Computed values

Compound & Symmetry & Case & expt. & Theory & Remark & Specific surface energy [J m⁻²] \\
\hline
FeB-type TiSi & Pnma & (001) surface, 7.4 Å film & - & PBE & doubtful: it includes the strain energy of another functional's geometry & 2.52 \\
AuCuSn2 (11-20) surface & No. 164 & thickness t = 6.3 Å & - & SevenNet-l3i5 (machine-learned potential) & - & 0.58 \\
cubic Ag2O (111) surface & - & thickness t = 10.9 Å & - & MACE-MPA-0 (machine-learned potential) & - & 0.50 \\
alpha-MoSi2 & I4/mmm & (001) surface, 15.6 Å film & - & PBEsol & - & 2.62 \\
Fe4Co & I4/mmm & (001) surface, 14.3 Å film & - & SevenNet-l3i5 (machine-learned potential) & - & 2.63 \\
zinc-blende GaSb (110) surface & - & thickness t = 17.3 Å & - & PBEsol+D3 & doubtful: it includes the strain energy of another functional's geometry & 0.71 \\
NbMo & Cmmm & (010) surface, 9.1 Å film & - & PBE & - & 2.47 \\
Na6SiTe (11-20) surface & No. 187 & thickness t = 5.3 Å & - & PBE & - & 0.21 \\
B2 LiPd (110) surface & - & thickness t = 10.4 Å & - & PBE & - & 1.02 \\
TaWGe4 (100) surface & No. 65 & thickness t = 7.1 Å & - & MACE-MPA-0 (machine-learned potential) & - & 1.34 \\
VNbS4 (010) surface & No. 65 & thickness t = 4.1 Å & - & PET-OMat-S (machine-learned potential) & - & 0.42 \\
ZrTiSi2 & P21/m & (010) surface, 7.3 Å film & - & revPBE & doubtful: it includes the strain energy of another functional's geometry & 1.69 \\
NiCu2 & Immm & (010) surface, 7.0 Å film & - & PBEsol & - & 2.16 \\
alpha-Ta (110) surface & - & thickness t = 13.9 Å & Ta (bcc, Im-3m): mean surface energy 2.8 J/m² & PET-MAD-S 1.6 (machine-learned potential) & - & 2.51 \\
wurtzite InSb (10-10) surface & - & thickness t = 15.9 Å & - & WC & doubtful: it includes the strain energy of another functional's geometry & 0.41 \\
TaVC2 & P4/mmm & (110) surface, 10.8 Å film & - & PBEsol & - & 1.62 \\
TaWMoP3 & Amm2 & (010) surface, 4.9 Å film & - & PBEsol & - & 2.58 \\
MnFeNi2 (110) surface & No. 47 & thickness t = 4.0 Å & - & LDA & not the ground state; doubtful: it includes the strain energy of another functional's geometry & 3.12 \\
B2NP (11-20) surface & No. 160 & thickness t = 7.3 Å & - & vdW-DF2 & doubtful: it includes the strain energy of another functional's geometry & 0.40 \\
Ta2O5 (010) surface & No. 65 & thickness t = 19.5 Å & - & PBEsol & - & 0.74 \\
HfMoSi & Pnma & (001) surface, 16.3 Å film & - & PBE & doubtful: it includes the strain energy of another functional's geometry & 2.42 \\
VPt3 (111) surface & No. 221 & thickness t = 6.7 Å & - & PET-OMat-S (machine-learned potential) & - & 1.63 \\
InSn (010) surface & No. 12 & thickness t = 6.6 Å & - & optB88-vdW & doubtful: it includes the strain energy of another functional's geometry & 0.39 \\
L12 TiNi3 (111) surface & No. 221 & thickness t = 4.1 Å & - & MEAM (force field) & - & 2.11 \\